First-principles data

compound	case	theory	ligand S–Cu Wiberg bond order	lowest Cu–OH2 Wiberg bond index	largest Cu–water Wiberg bond order
aqueous [Cu(S2O3)(H2O)3]⁻	roughly seesaw, singlet, ligand bound by 1 S; ligand, in any protonation state: thiosulfate	ωB97M-V/SMD//B3LYP-D4 with no outer waters	0.36	0.05	0.13